At the optB88-vdW//r²SCAN+rVV10 level, the reaction Mo(MeCp)(CO)2(NO) → O* + C8H7MoNO2* (Mo(MeCp)(CO)2(NO) = dicarbonyl(methylcyclopentadienyl)(nitrosyl)molybdenum) at a full inhibitor layer of acetic acid (bound by AcOH → C2H3O* + O* + ½ H2; 3.9 per nm²) on Mo (110), bare (surface cell area 1.54 nm²) (remark: not checked against measurements) shows an E(adsorbed products) − E(separated reactants) of -4.07 eV.
At the HSE06-D3(BJ)//r²SCAN+rVV10 level, the reaction O-H* + SiMe2(nOct)(NMe2) → O-SiMe2(nOct)* + HNMe2 (SiMe2(nOct)(NMe2) = (dimethylamino)dimethyl(octyl)silane) on methylated amorphous SiO2 (a model of SiOCH), with 2.8 Si-CH3 and 1.4 OH per nm² (2.90 nm² cell) (remark: not checked against measurements; one patch of a glass that a learned potential made; the slab may have a lower form) shows an E(adsorbed products) − E(separated reactants) of -1.72 eV, an energy of the separated products relative to the separated reactants of -1.32 eV and a byproduct desorption energy, E_des of 0.40 eV.
At the r²SCAN+rVV10 level, the ligand transfer F* + SiCl2(CH3)2 → Cl* + SiFCl(CH3)2, which hands Cl to a top Zr atom (originally bonded to 5 F and 3 O) on ZrO2(-111) (monoclinic, fluorinated surface, 18.0 F/nm²) (1.33 nm² supercell) (remark: not checked against measurements; the product has a lower form; the starting site has a lower form; the surface is metastable, as it has a lower form) shows a net reaction energy including product desorption, relative to the separated reactants of 0.73 eV and a reaction energy of the product desorption step of 1.22 eV.
At the optB88-vdW//rev-vdW-DF2 level, the surface reaction CH2CHC(ads) → CHCHC(ads) + H(ads) on C49-TiSi2(021) with Si termination (lattice parameters a < c < b) (remark: not checked against measurements) shows a surface reaction energy ΔE, each adsorbate in its own cell of -0.23 eV.
According to RPBE//rev-vdW-DF2, C2H4* → CH2CH* + H* on the Si-terminated (10-11) surface of hexagonal MoSi2 (remark: not checked against measurements) has a surface reaction energy ΔE, each adsorbate in its own cell of 0.43 eV.
According to r²SCAN+rVV10//rev-vdW-DF2, the reaction CHCHCHCHC* → CCHCHCHC* + H* on Ir(111) (remark: not checked against measurements) has a surface reaction energy ΔE, each adsorbate in its own cell of -0.21 eV.
According to r²SCAN+rVV10//rev-vdW-DF2, H atom transfer from adsorbed CH3NCH2 to the Si-terminated NiSi2(111) surface, leaving CH3NCH* (remark: not checked against measurements) has a surface reaction energy ΔE, each adsorbate in its own cell of 0.26 eV.
At the optB88-vdW//rev-vdW-DF2 level, the reaction of adsorbed Ti(NH2)Cl4 to give adsorbed Ti(HCl)(NH)Cl3 on a slab of TiN(100) terminated by N/Ti (remark: this method puts whole depositions too far uphill) shows a surface reaction energy ΔE, each adsorbate in its own cell of 1.29 eV.
At the optB88-vdW//rev-vdW-DF2 level, HCO(ads) → CO(ads) + H(ads) on the Rh(211) surface (remark: not checked against measurements) shows a surface reaction energy ΔE, each adsorbate in its own cell of -1.05 eV.
At the optB88-vdW//r²SCAN+rVV10 level, the reaction HfCl4 → HfCl3* + Cl* on bare W(110) (1.13 nm² cell) (remark: not checked against measurements; other bonds change too) shows an E(adsorbed products) − E(separated reactants) of -2.48 eV.
According to r²SCAN+rVV10//rev-vdW-DF2, H atom transfer from adsorbed CH3OH to the Al-terminated Al3Ti(110) surface, leaving CH2OH* (remark: not checked against measurements) has a surface reaction energy ΔE, each adsorbate in its own cell of 0.36 eV.
At the RPBE//rev-vdW-DF2 level, the reaction Zr(CH3)Cp2* → Zr(CH3)(Cp)* + (Cp)* on Si-terminated ZrSi2(021) (axes c < a < b) (remark: this method puts whole depositions too far uphill) shows a surface reaction energy ΔE, each adsorbate in its own cell of -0.19 eV.
At the r²SCAN+rVV10 level, the reaction SiCl2(g) → SiCl2* (addition to dangling bonds; the Si atom bridges the two sites) at an atom of a step's edge and a top atom bonded to it (bare Si and bare C) on H-covered 4H-SiC(000-1) with bilayer steps, apart from the reacting sites (2.62 nm² supercell) (remark: not checked against measurements) shows an energy change on going from the separated reactants to the product of -2.56 eV.
According to rev-vdW-DF2, the dissociation of adsorbed MoO(NH3)Cl3 into adsorbed MoO(NH3)Cl2 and Cl on Mo/N-terminated β-Mo2N(001) (remark: this method puts whole depositions too far uphill) has a surface reaction energy ΔE, each adsorbate in its own cell of 0.11 eV.
At the r²SCAN+rVV10 level, the ligand transfer O* + SF4 → O-SF3* + F*, which hands F to a top Hf atom (originally bonded to 5 O) on bare amorphous HfO2 (1.19 nm² cell) (remark: not checked against measurements; one patch of a glass that a learned potential made) shows an energy change from the separated reactants to the product of -2.76 eV.
According to optB88-vdW//rev-vdW-DF2, CH3OH* dissociation to CH3O* + H* over ε-TaN(10-11) with N termination (remark: not checked against measurements) has a surface reaction energy ΔE, each adsorbate in its own cell of -1.84 eV.
At the HSE06-D3(BJ)//r²SCAN+rVV10 level, the etch step (*Si)2(*SiF)SiF + HF(g) → (*Si)2SiF2 + *SiHF (HF breaking the Si-Si dimer bond; doped with P; P in place of a subsurface Si, two bonds from the site) on Si(100)-(2×1), with one F on each dimer atom (1.18 nm² cell) (remark: not checked against measurements; a state is metallic, and so sensitive to the k-mesh; for very heavy doping, and the dopant's effect is uncertain by about 0.1 eV; its electronic state is in doubt) shows an E_rxn (product minus isolated reactants) of -1.26 eV.
At the rev-vdW-DF2 level, the reaction Hacac* → acac* + H* on Si-terminated PtSi(011) (axes b < a < c) (Hacac: acetylacetone (enol), acac: acetylacetonate) (remark: not checked against measurements) shows a surface reaction energy ΔE, each adsorbate in its own cell of -0.59 eV.
At the optB88-vdW//rev-vdW-DF2 level, the reaction Al(MeCp)Cl* → AlCl* + (MeCp)* on Al/Sc-terminated Al3Sc(111) (remark: this method puts whole depositions too far uphill) shows a surface reaction energy ΔE, each adsorbate in its own cell of -0.48 eV.
According to optB88-vdW//rev-vdW-DF2, the reaction acac* + NH3* → Hacac* + NH2* on Ru(0001) (Hacac: acetylacetone (enol), acac: acetylacetonate) (remark: not checked against measurements) has a surface reaction energy ΔE, each adsorbate in its own cell of 0.43 eV.
At the rev-vdW-DF2 level, SiI3CH3* → CH3* + SiI3* on Si-terminated TaSi2(10-12) (remark: not checked against measurements) shows a surface reaction energy ΔE, each adsorbate in its own cell of -0.91 eV.
At the r²SCAN+rVV10//rev-vdW-DF2 level, the reaction Co(CH2CHCH2)(CO)3* → Co(CO)3* + CH2CHCH2* on Co/Si-terminated CoSi(100) (remark: this method puts whole depositions too far uphill; the energy of spin polarization is rev-vdW-DF2's; the slab's lower magnetic state isn't used) shows a surface reaction energy ΔE, each adsorbate in its own cell of -1.70 eV.
According to RPBE//r²SCAN+rVV10, the reaction SiH3CH3(g) + H* → SiH2CH3* + H2(g) (exchange with a surface group; the two bonds swap partners) at a surface Ge atom next to Si on hydrogen-terminated Si(001)-2×1 surface (cell area 2.36 nm²) (remark: not checked against measurements; a state may be no true minimum) has an energy of the adsorbed products relative to the separated reactants, prior to desorption of -0.06 eV and an energy cost of releasing the product molecule from the surface into the gas phase of 0.02 eV.
At the r²SCAN+rVV10//rev-vdW-DF2 level, the surface reaction Rh(C2H5)(CO)2* + H* ⟶ Rh(CO)2* + C2H6* on the Al/Rh-terminated RhAl(110) slab (remark: this method puts whole depositions too far uphill) shows a surface reaction energy ΔE, each adsorbate in its own cell of -0.50 eV.